First-principles data

WC predicts that AlYO3 (space group P3m1) has a hole conductivity effective mass (directional harmonic mean) of 1.293 m₀.
r²SCAN+rVV10 gives BaGeO<sub>3</sub> (barium germanate) (space group R32, rhombohedral) a hole conductivity effective mass (directional harmonic mean) of 2.018 m₀.
r2SCAN predicts that CTi<sub>3</sub>O<sub>8</sub> (space group R3m, rhombohedral) has a hole conductivity effective mass (directional harmonic mean) of 1.780 m₀.
rVV10 predicts that AlB<sub>3</sub>As<sub>4</sub> (space group Amm2, orthorhombic) (remark: doubtful) has a hole conductivity effective mass (directional harmonic mean) of 0.633 m₀.